Computed values

CH3C* dissociation to CH2C* and H* on Mo/Si-terminated t-MoSi2(110)
functional: harmonic transition-state theory on rev-vdW-DF2
remark: this method missed its lab check on barriers
log10 of the forward rate coefficient in s⁻¹ at 200 °C: 7.4
log10 of the forward rate coefficient in s⁻¹ at 300 °C: 8.2
log10 of the forward rate coefficient in s⁻¹ at 400 °C: 8.7
log10 of the reverse rate coefficient in s⁻¹ per surface site at 300 °C, for unit coverages of the reacting species: 10.5

reaction MoCpCl* → MoCl* + (Cp)* on Mo(110)
functional: harmonic transition-state theory on optB88-vdW//rev-vdW-DF2
remark: the same calculation in rev-vdW-DF2 missed its lab check on barriers
log10 of the forward rate coefficient in s⁻¹ at 200 °C: 8.4
log10 of the forward rate coefficient in s⁻¹ at 300 °C: 9.2
log10 of the forward rate coefficient in s⁻¹ at 400 °C: 9.7
log10 of the reverse rate coefficient in s⁻¹ per surface site at 300 °C, for unit coverages of the reacting species: 11.7

reaction Ir(cyclo[CH2CHCHCHCHCH])(EtCp)* → Ir(EtCp)* + cyclo[CH2CHCHCHCHCH]* on Ir(111)
functional: harmonic transition-state theory on optB88-vdW//rev-vdW-DF2
remark: the same calculation in rev-vdW-DF2 missed its lab check on barriers
log10 of the forward rate coefficient in s⁻¹ at 200 °C: 6.7
log10 of the forward rate coefficient in s⁻¹ at 300 °C: 7.8
log10 of the forward rate coefficient in s⁻¹ at 400 °C: 8.6
log10 of the reverse rate coefficient in s⁻¹ per surface site at 300 °C, for unit coverages of the reacting species: -0.9

reaction Ru(CH2CHCHCH2)(PhEt)* + O* → Ru(CH2CHCHCH)(PhEt)* + OH* on Ru(10-15), PhEt: ethylbenzene
functional: harmonic transition-state theory on RPBE//rev-vdW-DF2
remark: a lower path, on which other bonds change too, may exist; a much lower path may exist; further bonds break past the saddle
base-10 logarithm of the per-site forward rate constant in s⁻¹ at 200 °C and unit coverages: -13.1
base-10 logarithm of the per-site forward rate constant in s⁻¹ at 300 °C and unit coverages: -8.7
base-10 logarithm of the per-site forward rate constant in s⁻¹ at 400 °C and unit coverages: -5.6
log10 of the reverse rate coefficient in s⁻¹ per surface site at 300 °C, for unit coverages of the reacting species: -15.3

reaction Nb(N(CH3)2)* + H* → Nb* + HN(CH3)2* on Si-terminated NbSi2(10-12)
functional: harmonic transition-state theory on r2SCAN+rVV10//rev-vdW-DF2
remark: the same calculation in rev-vdW-DF2 missed its lab check on barriers
base-10 logarithm of the per-site forward rate constant in s⁻¹ at 200 °C and unit coverages: -7.6
base-10 logarithm of the per-site forward rate constant in s⁻¹ at 300 °C and unit coverages: -4.1
base-10 logarithm of the per-site forward rate constant in s⁻¹ at 400 °C and unit coverages: -1.6

step Si2H6* + Cl* → SiH3SiH2* + HCl* on the Ru/Si-terminated (110) facet of RuSi in the CsCl structure
functional: harmonic transition-state theory on optB88-vdW//rev-vdW-DF2
remark: the same calculation in rev-vdW-DF2 missed its lab check on barriers; an adsorbate has partly split
base-10 logarithm of the per-site forward rate constant in s⁻¹ at 200 °C and unit coverages: 5.3
base-10 logarithm of the per-site forward rate constant in s⁻¹ at 300 °C and unit coverages: 6.7
base-10 logarithm of the per-site forward rate constant in s⁻¹ at 400 °C and unit coverages: 7.7

reaction Ti(CH3CH(CH3)O)4(NH)* → Ti(CH3CH(CH3)O)4* + NH* on N/Ti-terminated TiN(100)
functional: harmonic transition-state theory on r2SCAN+rVV10//rev-vdW-DF2
remark: the same calculation in rev-vdW-DF2 missed its lab check on barriers; the barrier may be too low, as DFT didn't follow the whole path
log10 of the forward rate coefficient in s⁻¹ at 200 °C: -6.7
log10 of the forward rate coefficient in s⁻¹ at 300 °C: -3.4
log10 of the forward rate coefficient in s⁻¹ at 400 °C: -1.0
log10 of the reverse rate coefficient in s⁻¹ per surface site at 300 °C, for unit coverages of the reacting species: 2.7

BHF2* → BF2* + H* on W(110)
functional: harmonic transition-state theory on RPBE//rev-vdW-DF2
log10 of the forward rate coefficient in s⁻¹ at 200 °C: 12.5
log10 of the forward rate coefficient in s⁻¹ at 300 °C: 12.8
log10 of the forward rate coefficient in s⁻¹ at 400 °C: 12.9
log10 of the reverse rate coefficient in s⁻¹ per surface site at 300 °C, for unit coverages of the reacting species: 10.7
log₁₀ of the surface reaction probability per collision from the gas phase at 300 °C: -0.1

dissociation of adsorbed Mo(NH3)Cl3 into adsorbed Mo(NH3)Cl2 and Cl on Mo/N-terminated β-Mo2N(001)
functional: harmonic transition-state theory on RPBE//rev-vdW-DF2
log10 of the forward rate coefficient in s⁻¹ at 200 °C: 12.6
log10 of the forward rate coefficient in s⁻¹ at 300 °C: 12.6
log10 of the forward rate coefficient in s⁻¹ at 400 °C: 12.6
log10 of the reverse rate coefficient in s⁻¹ per surface site at 300 °C, for unit coverages of the reacting species: 10.2

the reaction RhCp(CO)* → Rh(Cp)* + CO* on Rh(211)
functional: harmonic transition-state theory on r2SCAN+rVV10//rev-vdW-DF2
remark: the same calculation in rev-vdW-DF2 missed its lab check on barriers; the slab's lower magnetic state isn't used
log10 of the forward rate coefficient in s⁻¹ at 200 °C: 9.4
log10 of the forward rate coefficient in s⁻¹ at 300 °C: 10.1
log10 of the forward rate coefficient in s⁻¹ at 400 °C: 10.5
log10 of the reverse rate coefficient in s⁻¹ per surface site at 300 °C, for unit coverages of the reacting species: 8.5

CH3N(C)CH3* → CH3N(C)CH2* + H* on Cu(111)
functional: harmonic transition-state theory on RPBE//rev-vdW-DF2
log10 of the forward rate coefficient in s⁻¹ at 200 °C: -6.4
log10 of the forward rate coefficient in s⁻¹ at 300 °C: -3.2
log10 of the forward rate coefficient in s⁻¹ at 400 °C: -1.0
log10 of the reverse rate coefficient in s⁻¹ per surface site at 300 °C, for unit coverages of the reacting species: 7.1

the reaction Ni(EtCp)* + H* → Ni* + EtCpH* on Al/Ni-terminated NiAl(110), EtCpH: 1-ethylcyclopentadiene
functional: harmonic transition-state theory on optB88-vdW//rev-vdW-DF2
remark: the same calculation in rev-vdW-DF2 missed its lab check on barriers; only an estimate, as no saddle converged
base-10 logarithm of the per-site forward rate constant in s⁻¹ at 200 °C and unit coverages: -9.9
base-10 logarithm of the per-site forward rate constant in s⁻¹ at 300 °C and unit coverages: -6.0
base-10 logarithm of the per-site forward rate constant in s⁻¹ at 400 °C and unit coverages: -3.3
log10 of the reverse rate coefficient in s⁻¹ per surface site at 300 °C, for unit coverages of the reacting species: 8.6

CH2CNCH(ads) → CHCNCH(ads) + H(ads) on IrAl(110) with mixed Al/Ir termination
functional: harmonic transition-state theory on r2SCAN+rVV10//rev-vdW-DF2
remark: the same calculation in rev-vdW-DF2 missed its lab check on barriers
log10 of the forward rate coefficient in s⁻¹ at 200 °C: 9.6
log10 of the forward rate coefficient in s⁻¹ at 300 °C: 10.2
log10 of the forward rate coefficient in s⁻¹ at 400 °C: 10.6
log10 of the reverse rate coefficient in s⁻¹ per surface site at 300 °C, for unit coverages of the reacting species: 7.2

reaction Ti(Cp)* → Ti* + (Cp)* on Al-terminated Al3Ti(110)
functional: harmonic transition-state theory on r2SCAN+rVV10//rev-vdW-DF2
remark: the same calculation in rev-vdW-DF2 missed its lab check on barriers
log10 of the forward rate coefficient in s⁻¹ at 200 °C: -14.3
log10 of the forward rate coefficient in s⁻¹ at 300 °C: -9.5
log10 of the forward rate coefficient in s⁻¹ at 400 °C: -6.2
log10 of the reverse rate coefficient in s⁻¹ per surface site at 300 °C, for unit coverages of the reacting species: 9.2

CH3C(CH)NH(a) → CH3C(CH)N(a) + H(a) on the Si-terminated (111) face of CoSi2
functional: harmonic transition-state theory on rev-vdW-DF2
remark: this method missed its lab check on barriers
log10 of the forward rate coefficient in s⁻¹ at 200 °C: 2.0
log10 of the forward rate coefficient in s⁻¹ at 300 °C: 3.9
log10 of the forward rate coefficient in s⁻¹ at 400 °C: 5.3
log10 of the reverse rate coefficient in s⁻¹ per surface site at 300 °C, for unit coverages of the reacting species: 5.6

the reaction NiI* → Ni* + I* on Ni(111)
functional: harmonic transition-state theory on r2SCAN+rVV10//rev-vdW-DF2
remark: the same calculation in rev-vdW-DF2 missed its lab check on barriers
log10 of the forward rate coefficient in s⁻¹ at 200 °C: 11.0
log10 of the forward rate coefficient in s⁻¹ at 300 °C: 11.2
log10 of the forward rate coefficient in s⁻¹ at 400 °C: 11.4
log10 of the reverse rate coefficient in s⁻¹ per surface site at 300 °C, for unit coverages of the reacting species: 11.5

the reaction Ta(NH3)Cl2* → Ta(HCl)(NH2)Cl* on N-terminated ε-TaN(10-11)
functional: harmonic transition-state theory on optB88-vdW//rev-vdW-DF2
remark: the same calculation in rev-vdW-DF2 missed its lab check on barriers; further bonds break past the saddle
log10 of the forward rate coefficient in s⁻¹ at 200 °C: -6.1
log10 of the forward rate coefficient in s⁻¹ at 300 °C: -2.8
log10 of the forward rate coefficient in s⁻¹ at 400 °C: -0.5
log10 of the reverse rate constant in s⁻¹ at 300 °C: 6.6

CNH2(ads) → CNH(ads) + H(ads) on Ti5Si3(0001) with mixed Si/Ti termination
functional: harmonic transition-state theory on r2SCAN+rVV10//rev-vdW-DF2
remark: the same calculation in rev-vdW-DF2 missed its lab check on barriers; run without spin, with rev-vdW-DF2's change with spin added; the program warned about an electronic state; the barrier may be too low, as DFT didn't follow the whole path
log10 of the forward rate coefficient in s⁻¹ at 200 °C: 6.1
log10 of the forward rate coefficient in s⁻¹ at 300 °C: 7.4
log10 of the forward rate coefficient in s⁻¹ at 400 °C: 8.3
log10 of the reverse rate coefficient in s⁻¹ per surface site at 300 °C, for unit coverages of the reacting species: -6.5

Ti(C2H5)(CH3)Cl2* → Ti(CH3)Cl2* + C2H5* on Al-terminated γ-TiAl(110)
functional: harmonic transition-state theory on RPBE//rev-vdW-DF2
remark: may include the slab's own magnetism
log10 of the forward rate coefficient in s⁻¹ at 200 °C: 7.8
log10 of the forward rate coefficient in s⁻¹ at 300 °C: 8.8
log10 of the forward rate coefficient in s⁻¹ at 400 °C: 9.6
log10 of the reverse rate coefficient in s⁻¹ per surface site at 300 °C, for unit coverages of the reacting species: 7.5

the reaction CH3NCHC(CH2)O* → CH3NCC(CH2)O* + H* on Ni-terminated δ-Ni2Si(100) (axes b < a < c)
functional: harmonic transition-state theory on optB88-vdW//rev-vdW-DF2
remark: the same calculation in rev-vdW-DF2 missed its lab check on barriers
log10 of the forward rate coefficient in s⁻¹ at 200 °C: 4.2
log10 of the forward rate coefficient in s⁻¹ at 300 °C: 5.8
log10 of the forward rate coefficient in s⁻¹ at 400 °C: 7.0
log10 of the reverse rate coefficient in s⁻¹ per surface site at 300 °C, for unit coverages of the reacting species: 11.1

conversion of the SiHOC(CH3)(CHC(CH3)(O)) adsorbate to acetylacetonate and SiH adspecies at the Si-terminated (011) surface of the MnP-type phase of RhSi (unit cell with b < a < c), acac: acetylacetonate
functional: harmonic transition-state theory on rev-vdW-DF2
remark: this method missed its lab check on barriers
log10 of the forward rate coefficient in s⁻¹ at 200 °C: -0.2
log10 of the forward rate coefficient in s⁻¹ at 300 °C: 2.4
log10 of the forward rate coefficient in s⁻¹ at 400 °C: 4.2
log10 of the reverse rate coefficient in s⁻¹ per surface site at 300 °C, for unit coverages of the reacting species: 10.4

decomposition of adsorbed Al(CH3)3 to adsorbed Al(CH3)2 and CH3 over Al/Sc-terminated Al3Sc(111) with 10.3 preadsorbed scandium atoms per square nanometer, surface cell area 1.16 nm²
functional: harmonic transition-state theory on optB88-vdW//rev-vdW-DF2
remark: the same calculation in rev-vdW-DF2 missed its lab check on clean surfaces' barriers; the surface itself rearranges; the program warned about an electronic state; the barrier may be too high, as the path starts above the reactants' lowest state; may be too fast, as any rise to the separated fragments isn't counted
log10 of the forward rate coefficient in s⁻¹ at 200 °C: 8.3
log10 of the forward rate coefficient in s⁻¹ at 300 °C: 9.2
log10 of the forward rate coefficient in s⁻¹ at 400 °C: 9.9

Co(C2H4)(a) → Co(a) + C2H4(a) on the (0001) face of cobalt
functional: harmonic transition-state theory on optB88-vdW//rev-vdW-DF2
remark: the same calculation in rev-vdW-DF2 missed its lab check on barriers; the saddle has no imaginary mode on a rigid slab
log10 of the forward rate coefficient in s⁻¹ at 200 °C: 7.9
log10 of the forward rate coefficient in s⁻¹ at 300 °C: 8.5
log10 of the forward rate coefficient in s⁻¹ at 400 °C: 8.9
log10 of the reverse rate coefficient in s⁻¹ per surface site at 300 °C, for unit coverages of the reacting species: 10.6

reaction Co(tmeda)Cl2* + SiI3* → Co(tmeda)Cl* + SiClI3* on Co/Si-terminated CoSi(100), tmeda: tetramethylethylenediamine
functional: harmonic transition-state theory on rev-vdW-DF2
remark: this method missed its lab check on barriers; close to its periodic image, so may depend on the cell's size; the barrier may be too low, as DFT didn't follow the whole path; the barrier may be far too high, as the path may not begin at the reactant's lowest pose
base-10 logarithm of the per-site forward rate constant in s⁻¹ at 200 °C and unit coverages: -6.3
base-10 logarithm of the per-site forward rate constant in s⁻¹ at 300 °C and unit coverages: -2.7
base-10 logarithm of the per-site forward rate constant in s⁻¹ at 400 °C and unit coverages: -0.3